First-principles data

formula, space group, system, method, mean distance to the nearest neighbour [Å], shortest distance from Sb to its first shell of neighbours [Å], longest distance from Sb to its first shell of neighbours [Å]
Mg₃Sb₂, "P-3m1, trigonal", "-3% biaxial strain in the (10-10) plane, other dimensions held", DFT (PBEsol), 2.824, 2.783, 3.051